Calculated properties

Task: estimate the r²SCAN result for the junction in which an hcp titanium (0001) film of 4 atomic planes joins two bcc tungsten (110) surfaces (bottom → top, 15:14:15 surface cells, ε_max = 1.3%, close-packed rows ∥) (remark: this method missed its lab check; an idealized interface).
Answer: work of adhesion (between the Ti and the upper W) 5.08 J/m²

Q: What does CCSD(T)//PBE0-D3(BJ) give for the gas-phase reaction VO(OtBu)3 → VO(OH)(OtBu)2 + Me2C=CH2 (remark: not checked against measurements)?
A: The activation enthalpy at 298 K (one step) is 228.9 kJ/mol.

Q: What does r²SCAN give for a Zn atom (bonded to 4 O; 3.57 Å from the defect) at an O vacancy holding one H (charge +1; as H on metal; the missing O was bonded to 1 In, 1 Ga and 2 Zn; nearest metals Ga at 1.9 Å, Zn at 2.0 Å, Zn at 2.4 Å, In at 2.8 Å and Zn at 3.6 Å) in amorphous InGaZnO_x (In/Ga/Zn molar ratio 1/3/6) (remark: such values missed their lab check; a learned potential made the glass)?
A: The quadrupole coupling C_Q of ⁶⁷Zn is 17.8 MHz and the field-gradient asymmetry η is 0.27.

Q: What does HSE06 on r²SCAN+rVV10 geometries give for Pca2₁ Hf₀.₅Zr₀.₅O₂ with 3.12% Ca on cation sites, compensated by vacancies on 1.56% of O sites (film orientation (111), biaxial strain +2%, one Zr₁₆Hf₁₅CaO₆₃ SQS, switching path: uniform, polar ↔ spacer layer swap) (remark: not checked against measurements; may be too low, as this method's own top may lie elsewhere; another path to the same state is lower)?
A: The switching barrier is 36.7 meV per formula unit.

Q: What does PBEsol ΔSCF on r²SCAN geometries give for F on O's site in Si2N2O [Cmc21] (charge -1, atom: N with 3 Si at 1.70 to 1.94 Å, 2.6 Å from the defect) (remark: such values missed their lab check)?
A: The core-level N 1s binding-energy shift (relative to the perfect crystal) is -1.34 eV.

Task: estimate the GGA-PBEsol result for Cd-doped wurtzite ZnO with Cd on 25% of cation sites ((0001) epitaxial film, +3% biaxial strain, alloy modeled by one Zn₃₆Cd₁₂O₄₈ SQS) (remark: the same calculation in r2SCAN+rVV10 missed its lab check; the gap is narrow, which makes responses unsure).
Answer: optical permittivity perpendicular to c 6.70 and optical permittivity along c 6.30

Task: estimate the r²SCAN+rVV10//rev-vdW-DF2 result for the elementary step SiClI₂* → SiClI* + I* on the Si-terminated (011) surface of PtSi (axes b < a < c) (remark: the same calculation in rev-vdW-DF2 missed its lab check; a bond is so stretched that an adsorbate may be little more than its pieces; further bonds break past the saddle).
Answer: activation barrier from the adsorbed reactant 0.05 eV

Task: estimate the HSE06 ΔSCF on r²SCAN+rVV10 geometries result for an O atom (bonded to C, and to Hf of the surface) of intact adsorbed acetic acid on clean monoclinic HfO₂(-111) surface (θ = 0.76 nm⁻²) (remark: its lab check passed, but had no case like this; at best metastable, as a reacted form is lower).
Answer: core-level O 1s binding energy (from the vacuum level of the adsorbate-free surface, calibrated to one measured line) 536.22 eV and core-level O 1s binding-energy shift (relative to the substrate's own line) 0.74 eV

Task: estimate the r²SCAN-D4/SMD//B3LYP-D4 result for the Ta–O bond-breaking step in the wet etching of Ta₂O₅ (modeled by the TaO(OH)₂-OTaO(OH)₂ cluster) by aqueous HO₂⁻ with retention of the etchant's O–O bond (3 additional explicit water molecules, 1 M etchant, pathway in which the metal first binds the incoming group) (remark: this method missed its lab check; the change with temperature is unreliable; rough, as its top isn't a saddle; the metal has fewer neighbors than in many solids, so may react far more easily than its film; the metal may hold too few waters; ωB97M-V's barriers on metals are below measured ones; forms with a further bridge, which can be much lower, were left out).
Answer: log10 of the Eyring rate per bond in s⁻¹ (80 °C, 1 mol/L of etchant) 3.0

Q: What does HSE give for a vacancy of Ga in wurtzite GaN [P63mc] (in its lowest form at each charge) (remark: the spin is unsure; not checked against measurements)?
A: The relaxation volume (charge +1, Fermi level at the valence band top) is 7.0 Å³, the relaxation volume (charge +1, Fermi level at the conduction band bottom) is 13.1 Å³, the slope of the formation energy with tensile biaxial strain in the (001) plane (charge +1, Fermi level at the valence band top) is -148 meV/% and the slope of the formation energy with tensile strain under uniaxial stress along [100] (charge +1, Fermi level at the valence band top) is -50 meV/%.

Q: What does HSE06 ΔSCF on r²SCAN geometries give for an O atom (neighbours Ga at 1.86 Å (which has 4 O), Zn at 1.92 Å (4 O), In at 2.14 Å (6 O)) in amorphous In-Ga-Zn oxide (In:Ga:Zn = 2:1:1) (defect-free, quenched sample 6) (remark: not checked against measurements; a learned potential made the glass)?
A: The core-level O 1s binding-energy shift (relative to its element's mean in the defect-free film) is -0.09 eV.

Q: What does rev-vdW-DF2 give for the band of the O-H stretch of hydrogen-bonded OH bonded to Si (the 3rd highest in wavenumber of 3 such; one mode per cell) at the reacting site after the step O-H* + SiMe2(NMe2)2 → O-SiMe(NMe2)2* + CH4 on amorphous SiO2 with 4.1 OH per nm² (1.5 nm² cell) (remark: not checked against measurements; one small patch, and a learned potential made the glass; the product may have lower forms)?
A: The infrared intensity (per cell, field normal to the surface) is 550 km/mol.

Task: estimate the r²SCAN result for Ir [Fm-3m] (compressive loading in the [100] direction, uniaxial stress state) (remark: past the first instability in r2SCAN).
Answer: shortest Ir-Ir distance (among the unstrained crystal's neighbours, at the highest stress) 2.63 Å and longest Ir-Ir distance (among the unstrained crystal's neighbours, at the highest stress) 2.89 Å

Q: What does r²SCAN+rVV10 give for Hf₀.₅Zr₀.₅O₂:Ga (6.25 cat%) in the monoclinic P21/c phase with compensating V_O on 1.56% of sites (unstressed, disorder represented by a single Hf₁₅Zr₁₅Ga₂O₆₃ quasirandom cell)?
A: The effective coordination number of Ga is 5.2, the mean bond length of Ga is 1.988 Å, the effective coordination number of Hf is 6.6, the mean bond length of Hf is 2.123 Å, the effective coordination number of Zr is 6.6 and the mean bond length of Zr is 2.131 Å.

Q: What does PBEsol (partly with r²SCAN force constants) + T-matrix give for Gd on the Si site (Gd_Si) in 4H-SiC (-1 charged defect on a quasi-cubic Si site of the 4H lattice) (remark: not checked against measurements; the defect's scattering is probably a little low; a weak resonance can come from the cell's size; from a small supercell, whose images affect the defect strongly)?
A: The resonant phonon-scattering frequency is 2.9 THz.

Q: What does GGA-PBEsol give for a single Mo adatom on the Al(110) surface (remark: the same calculation in r2SCAN+rVV10 missed its lab check on barriers; the adatom is metastable, as it's lower once it enters or rearranges the surface)?
A: The hopping diffusion barrier in the easiest direction is 0.392 eV, the hopping diffusion barrier in the second easiest direction is 2.264 eV and the barrier for exchange with a surface atom is 0.105 eV.